DFT results

bare Ru(0001), ordered monolayer of the thiol C8H18S (R-SH → RS* + ½ H2, R = octyl), 5.29 molecules per nm², 1 per cell / rev-vdW-DF2 (remark: this kind of calculation missed its lab check) / film thickness from the topmost atom of the uncoated substrate to the topmost atom of the monolayer, ignoring hydrogen: 11.0 Å
amorphous In-Ga-Zn oxide (In:Ga:Zn = 5:1:6), O atom (bonded to 2 In and 2 Zn at 1.97 to 2.33 Å), defect-free, quenched sample 2 / r2SCAN meta-GGA (remark: such values missed their lab check; a learned potential made the glass; the sign means little, as η is near 1) / ¹⁷O QCC (C_Q): 2.17 MHz / electric field gradient asymmetry parameter: 0.91
gallium antimonide, point defect Zn<sub>i</sub> / r²SCAN+rVV10 with HSE06 band edges (remark: a lower state may be missing; a charge may not be stable; a further charge may be stable) / highest stable defect charge state: 2 e / lowest stable charge state: 0.00 e
the reaction SiH3OC(CH3)(CHC(CH3)(O))* → acac* + SiH3* on Ru/Si-terminated CsCl-type RuSi(110), acac: acetylacetonate / optB88-vdW//rev-vdW-DF2 (remark: not checked against measurements; a lower, chelated state may have been missed) / reaction energy at infinite separation of the adsorbed species: 0.21 eV
α-quartz SiO2(10-10) with 7.6 vicinal silanols per nm², surface O atom (bonded to Si, and to Hf of the adsorbate; 0.5 Å below the adsorbate-free surface's top heavy atom) beside the adsorbed product of the step O-H* + HfCl4 → O-HfCl3* + HCl, surface coverage 0.76 nm⁻² / r²SCAN on r²SCAN+rVV10 geometries (remark: the product may have lower forms) / ground-state Bader charge of O: -1.45 e / atoms-in-molecules (AIM) charge on O with the core vacancy present and its charge counted: -0.83 e
V_O with added N near the a-Al<sub>2</sub>O<sub>3</sub>/a-InGaZn<sub>4</sub>O<sub>7</sub> interface, depth in a-InGaZn<sub>4</sub>O<sub>7</sub> = 1.0 Å, relative to interface 1 / HSE06 hybrid DFT (remark: one site in one model; a metastable level; includes a wider rearrangement of the stack; this method missed its lab check) / thermodynamic transition level ε(+1/0) relative to the valence band maximum of amorphous InGaZn<sub>4</sub>O<sub>7</sub>: 1.23 eV
cleavage reaction N<sub>2</sub>H<sub>4</sub>(a) → 2 NH<sub>2</sub>(a) on the NH-covered Mo(110) facet (12.5 NH per square nanometre), cell cross-section 1.12 nm^2 / r²SCAN+rVV10//rev-vdW-DF2 (remark: not checked against measurements) / reaction energy at infinite separation of the adsorbed species: -2.51 eV
the gas-phase protolysis Mo(CH2CHCH2)Cp(CO)2 + N2H4 → Mo(NH2NH)Cp(CO)2 + CH3CHCH2 / PW6B95-D3(BJ)//ωB97X-D3(BJ) (remark: the same calculation in ωB97M-V missed its lab check on activation energies) / 298 K activation enthalpy for the singlet channel measured from the separated-reactant asymptote: 109.8 kJ mol⁻¹